DFT results

Formula  Symmetry  System  Theory  Remark  Result
amorphous HfO2 with 6.7 OH per nm²  -  reaction C2H5S* → C2H4 + S* + H* at a full inhibitor layer of ethanethiol (bound by EtSH + OH* → C2H5S* + H2O; 3.3 per nm²), 1.19 nm² cell  transition-state theory on ωB97M-V//r²SCAN+rVV10  r2SCAN+rVV10 missed its lab check on layers' densities and losses; one patch of a glass that a learned potential made; the reference surface relaxed to a lower form; with estimated vibrations  log10(k_f/s⁻¹) at 250 °C -9.4
zinc-blende AlAs  F-43m  Be on Al's site, with the pure elements as reservoirs  r²SCAN with HSE06 band edges  not checked against measurements  energy of defect formation with the Fermi level at the gap centre 0.96 eV; q minimizing the formation energy E_f(q) at E_F = E_g/2 above the VBM -1 e
bare amorphous Al2O3  -  Si atom (in Cl2Si; bonded to 2 Cl, and to 2 O of the surface) of reacted SiCl4 (split into Cl2Si (on O) and 2 × Cl (on Al)), coverage 0.90 per nm²  r²SCAN+rVV10  one small patch, and a learned potential made the glass; other products may be lower  smallest bonded Si–Cl distance 2.00 Å; d_max(Si–Cl) 2.01 Å; closest Si–O contact distance to the surface 1.64 Å; longest Si–O(surf) bond length 1.65 Å; vertical offset Δz from the highest non-H atom of the pre-adsorption surface 1.1 Å
surface reaction CHNH₂_ads → CNH₂_ads + H_ads on HfN(100), Hf/N termination  -  -  r²SCAN+rVV10//rev-vdW-DF2  not checked against measurements; the program warned about an electronic state  reaction energy with each species adsorbed separately 0.35 eV
a-InGaZnO₄ cooled at a rate of 270 × 10¹² K/s  -  O atom (bonded to 1 In and 2 Zn at 1.93 to 2.17 Å), defect-free, quenched sample 4  r²SCAN with semicore states  such values missed their lab check; a learned potential made the glass  ¹⁷O quadrupolar coupling constant C_Q -3.26 MHz
amorphous InGaZnO_x (In/Ga/Zn molar ratio 4/2/3)  -  O atom (bonded to 3 In and 1 Ga; 3.17 Å from the defect) at interstitial H (charge -1; as H on metal; nearest metals In at 1.9 Å, In at 1.9 Å, Zn at 3.5 Å, Zn at 3.5 Å and In at 3.6 Å)  HSE06 on r²SCAN geometries  such values missed their lab check; a learned potential made the glass; usually not the lowest form at this charge; includes a lasting rearrangement of the glass  ¹⁷O quadrupolar coupling constant C_Q -1.97 MHz
the 180° domain wall on (100) in polar orthorhombic (Pca21) Hf0.5Zr0.5O2  -  with the tetragonal pattern kept and the polar layers in register, cations ordered in planes that alternate along c  LDA on r²SCAN+rVV10 geometries  not checked against measurements; the cell's two walls differ  domain wall energy 243.1 mJ/m²; DW motion barrier, whole wall one step, O crossing the cation plane 890.7 mJ/m²
hafnon (HfSiO₄)  -  vacancy-F pair (V(O)–F(O)), in its lowest form at each charge  HSE06  not checked against measurements  min eig(P_ij), elastic dipole tensor, q = -1, E_F − E_VBM = 0 (positive for expansion) -3.0 eV; intermediate principal value of the elastic dipole tensor (positive = expansive) for charge state -1, Fermi level at the VBM -1.1 eV; highest elastic dipole principal value for the defect with charge -1, Fermi level at the top of the valence band (expansion positive) 3.3 eV
wurtzite ZnO  P63mc  Pd on Zn's site, net spin 3 μB at charge +1 and 2 μB at charge 0  DD-r²SCAN  such values missed their lab check  free-to-bound emission linewidth at 0 K (electron capture in charge state +1) 0.41 eV; photoluminescence linewidth at 0 K for recombination of a valence-band hole with the defect in charge state 0 0.39 eV
reaction Mo(PhEt)2* → Mo(cyclo[C(CHCH3)CHCHCHCHCH])(PhEt)* + H* on Mo(110) precovered with 4.6 CN per nm²  -  1.75 nm² cell, PhEt: ethylbenzene  optB88-vdW//rev-vdW-DF2  the same calculation in rev-vdW-DF2 missed its lab check on clean surfaces' barriers; any barrier to entering the layer is left out  TS energy vs. gas-phase reactant -1.11 eV
the gas-phase reaction HfI4 + SiF(OH)(OSiH3)2 → Hf(OSiF(OSiH3)2)I3 + HI  -  second reactant: a molecular model of a silanol beside a fluoride; surface modeled: silica  transition-state theory with Eckart tunneling on ωB97M-V//ωB97X-D3(BJ)  not checked against measurements; another of the model's groups binds in the highest saddle, which may lie too low  log10 of the high-pressure-limit rate constant (cm³ molecule⁻¹ s⁻¹) at 100 °C -16.7; log10 of the high-pressure-limit rate constant (cm³ molecule⁻¹ s⁻¹) at 200 °C -16.8; log10 of the high-pressure-limit rate constant (cm³ molecule⁻¹ s⁻¹) at 300 °C -16.7; log10 of the high-pressure-limit rate constant (cm³ molecule⁻¹ s⁻¹) at 400 °C -16.7
reaction Ru(EtCp)(dmpd)* + O* → Ru(EtCp)* + CH3C(CH2)CHC(CH2)(CH3)O* on Ru(10-15)  -  dmpd: 2,4-dimethylpentadienyl  r²SCAN+rVV10//rev-vdW-DF2  this method puts whole depositions too far uphill  reaction energy with each species adsorbed separately -0.75 eV
gas-phase dissociative electron attachment e⁻ + SiMe2Ph → SiMePh⁻ + CH3  -  -  ωB97M-V//ωB97X-D3(BJ)  not checked against measurements  thermochemical threshold E_th(0 K) 1.78 eV
hydrogen interstitial (H_i) in amorphous In-Ga oxide with In:Ga = 1:1  -  180-atom sample no. 3  HSE06 (relaxed in HSE06)  a learned potential made the glass; the activation energy is too high, to judge by measurements  long-range E_m from the lowest-energy site in the +1 charge state 1.51 eV
the gas-phase reaction TaH5 + H2O → TaH4(OH) + H2  -  -  transition-state theory on PBE0-D3(BJ)  not checked against measurements; the reactants first form a complex; the barrier from the reactants' complex may be much higher  base-10 logarithm of the per-molecule reaction rate in s⁻¹ at 400 °C and p(co-reactant) = 100 Pa 6.6
a-Si:H with 10 at.% H (H₁₂Si₁₀₈ model)  -  reaction Si-H + H2 → Si-H + H2 of one molecule with one Si-H bond, at one 1.5 Å bond picked for a low transition state, with the attacked Si bonded to 1 H and 3 Si, and the leaving H to 1 Si  PBE0-D3(BJ) on r²SCAN+rVV10 geometries  not checked against measurements; a learned potential made the glass; some cells of the glass have a lower form  reactant complex energy with respect to the isolated molecule and the empty glass 1.10 eV
SiH₃O⁻ formation from TiCl₃(OSiH₃) by gas-phase DEA with loss of neutral TiCl₃  -  -  B2GP-PLYP-D3(BJ)//ωB97X-D3(BJ)  not checked against measurements  thermochemical threshold E_th(0 K) 1.77 eV
H-covered In0.5Ga0.5P(001)-2×2  -  band of the antisymmetric P-H stretch of PH2 bonded to P (one mode per cell) at the reacting site after the step PH3(g) + H* → PH2* + H2(g) (at a surface P atom; with one H on each dimer), 1.3 nm² cell  PBEsol  not checked against measurements; the product may have lower forms; rough, from few k-points  IR intensity per cell summed over both in-plane directions 8.3 km/mol
bare TiN(100) slab  -  tricarbonyl(trimethylenemethane)ruthenium adsorbed on a full inhibitor layer of acetic acid (bound by AcOH → C2H3O2* + ½ H2; 5.6 per nm²), 1.78 nm² cell, gas at 10 Pa  transition-state theory on rev-vdW-DF2//r²SCAN+rVV10  not checked against measurements; with estimated vibrations  common logarithm of the fraction of sites occupied by the intact molecule at equilibrium at 250 °C, disregarding reactions -10.7
a-SiC:H (42 at.% H, Si₄₀C₄₄H₆₀)  -  reaction Si-C + NH3 → Si-NH2 + H-C of one molecule with one Si-C bond, at one 1.91 Å bond picked as typical, with the attacked Si bonded to 4 C, and the leaving C to 1 H and 3 Si at angles of 107°, 111° and 115° to the bond  r²SCAN+rVV10  this method missed its lab check on reaction energies; the glass is a bond-switching model; other bonds change too  Gibbs free energy of reaction at 25 °C with each gas at 1 bar 3.11 eV; Gibbs free energy of reaction at 400 °C with each gas at 1 bar 3.80 eV; Gibbs free energy of reaction at 900 °C with each gas at 1 bar 4.68 eV
dissociative electron attachment to gas-phase AsH₂(CF₃) yielding H⁻ and AsH(CF₃)  -  -  r²SCAN-D4//ωB97X-D3(BJ)  not checked against measurements  thermochemical threshold E_th(0 K) 2.39 eV
3C-SiC (F-43m) with Bi on 3.12% of the C sites (1.5×10²¹ cm⁻³)  -  periodic array of neutral dopants, at the undoped r2SCAN lattice, no spin-orbit coupling  HSE06 on r²SCAN geometries  not checked against measurements  Fermi level relative to the conduction band minimum of the undoped host at the same electron concentration with a jellium background 0.668 eV
gas-phase reaction BMe2Br → BMeBr + Me  -  -  PBE0-D3(BJ)  -  B-C bond distance to the departing ligand in the reactant complex 1.555 Å; total Wiberg-Mayer bond order to the dissociating ligand 1.05; relaxed force constant of the bond that breaks 384 N/m; net Bader charge on the leaving group in the reactant -0.65 e; vertical electronic dissociation energy (unrelaxed fragments) 489 kJ mol⁻¹
monoclinic As₂Se₃  No. 14  substitutional Ge on the Se site (Ge(Se)), on the 4e site with 2 As neighbours at a mean 2.43 Å  r²SCAN+rVV10  -  unpaired-spin count for q = +2 0.0; unpaired-spin count for q = 0 0.0; unpaired-spin count for q = -1 1; unpaired-spin count for q = -2 0.0; local magnetic moment on the Ge atom in charge state -1, within its PAW sphere 0.01 Bohr magnetons
Pca2_1 ZrO₂ (011) slab in vacuum (8 cation layers)  -  polar axis c, with 1 HF taken up on each face per 38 Å² cell  r²SCAN+rVV10  not checked against measurements; it may have no barrier to the lower form; only metastable  effective coordination number in cation layer 7, counted from the positively polarized surface 6.3; effective coordination number in cation layer 8, counted from the positively polarized surface 5.7
gaseous SeCl(NCO)  -  name: chloro(isocyanato)selenium  ωB97X-D3(BJ)  -  r(Se-Cl) 2.150 Å; r(Se-N) 1.817 Å; Cl–Se–N angle 101 deg
dehydrated amorphous SiO₂ surface exposing strained silicon atoms and bearing 1.4 free OH groups per square nanometer  -  Ta atom (in Cl5Ta; bonded to 5 Cl, and to O of the surface) of reacted TaCl5 (inserted into a surface Si-O bond), coverage 0.69 per nm²  r²SCAN on r²SCAN+rVV10 geometries  one small patch, and a learned potential made the glass; the surface is metastable, as it has a lower form; other products may be lower  Bader effective charge of tantalum in the ground state 2.60 e; Bader charge of Ta with the core hole (hole charge included) 2.34 e; extra electrons in the adsorbate's Bader volumes with the core hole relative to the ground state (overestimate of charge transfer) 0.28
RuAl  Pm-3m  Ar on Ru's site  PBEsol  not checked against measurements; may not be converged with the cell's size  E_f − E_f,min for Ar sites, Ru-rich limit bounded by zero native defect formation energy 0.00 eV; E_f − E_f,min for Ar sites, Al-rich limit bounded by zero native defect formation energy 0.00 eV; formation energy relative to the most stable Ar site, at the midpoint of the chemical potential range 0.00 eV
Cr3Si-type Mo₃Al  -  r2SCAN structure  r²SCAN + Boltzmann transport with a constant mean free path  not checked against measurements  Δρ_⊥/ρ_0 (orbital, averaged over three axes, Bλ = 100 T·nm) 1.6 %; Δρ_⊥/ρ_0 (orbital, averaged over three axes, Bλ = 1000 T·nm) 35 %; relative resistivity change from orbital motion in a longitudinal magnetic field, averaged over three axes at Bℓ = 100 T nm 0.46 %; relative resistivity change from orbital motion in a longitudinal magnetic field, averaged over three axes at Bℓ = 1000 T nm 3.6 %
gas-phase reaction AlEt3 + HF → AlEt2F + C2H6  -  -  transition-state theory on ωB97M(2)//PBE0-D3(BJ)  not checked against measurements; the reactants first form a complex; the barrier from the reactants' complex may be much higher  base-10 logarithm of the per-molecule reaction rate in s⁻¹ at 200 °C and p(co-reactant) = 100 Pa 5.4; base-10 logarithm of the per-molecule reaction rate in s⁻¹ at 300 °C and p(co-reactant) = 100 Pa 5.0; base-10 logarithm of the per-molecule reaction rate in s⁻¹ at 400 °C and p(co-reactant) = 100 Pa 4.7
gas-phase dissociative electron attachment e⁻ + HfBr(NMe2) → Hf(NMe2) + Br⁻  -  -  ωB97M-V//ωB97X-D3(BJ)  not checked against measurements; the spin-orbit correction may lower a closed shell slightly too much  thermochemical threshold E_th(0 K) 1.23 eV
Ti(N(CH3)2)2Cl2 adsorbed on Al-terminated Al3Ti(110)  -  -  detailed balance with unit sticking on r²SCAN+rVV10//rev-vdW-DF2  the same calculation in rev-vdW-DF2 missed its lab check on binding energies  log10(k_d/s⁻¹) for desorption at 200 °C -1.9; log10(k_d/s⁻¹) for desorption at 300 °C 2.2; log10(k_d/s⁻¹) for desorption at 400 °C 5.0